## Cs3RbNa2As2 (P3m1), (11-20) surface, 5.4 Å film
DFT-PBEsol results
EA: 1.9 eV

## (010)-oriented monoclinic ZrGeO$_{4}$ surface (P2$_{1}$/c, No. 14), 4.7-Å-thick slab
WC results
EA: 4.6 eV

## (010)-oriented monoclinic Cu$_{2}$CdIn$_{2}$Se$_{5}$ surface (Cm, No. 8), 4.1-Å-thick slab
hybrid DFT (HSE06) results
EA: 3.7 eV

## (110)-oriented cubic FrRbMnF$_{6}$ surface (F-43m, No. 216), 12.5-Å-thick slab
DFT-PBEsol results
EA: 4.4 eV